Calculated properties

r2SCAN+rVV10 predicts that PtNi (P2_13) has an atomic volume of 13.4 A^3/atom.

DD-r2SCANH gives C18H4Cl4N4S4 (P-1) (at 2 GPa) (remark: doubtful: the k-mesh, or the interpolation on it, may be too coarse) a calculated E_g (direct) of 2.241 eV.

rSCAN predicts that CsCdCoH6 (P312) (at 3 GPa) has a conduction-band effective mass of 1.16 mₑ.

HSE gives Sb2B2P3As (P3m1) an average DOS within approximately ±0.2 eV of the Fermi level of 0.199 states/eV per atom.

r²SCAN gives MgMn2Hg2Te5 (Imm2) a mass density of 5.785 g/cm³, a mean nearest-neighbour distance of 2.776 angstrom, a lattice parameter along the a axis of 4.589 angstrom, a unit-cell parameter b of 4.589 angstrom, a lattice constant c of 31.98 angstrom and a mean bond length between the Mn site and its 4 nearest neighbours of 2.749 angstrom.

LDA gives Li9BiSb2 (Immm) (+1.5% biaxial strain in the (001) plane, other dimensions held) a harmonic mean of the directional hole effective masses of 0.265 mₑ.

r2SCAN+SOC gives HfPd2In (P4/mmm) an atomic volume of 18.1 A^3/atom.

HSE gives PbCdSTe (R3m) (at 0.5 GPa) a calculated band gap E_g of 0.63 eV.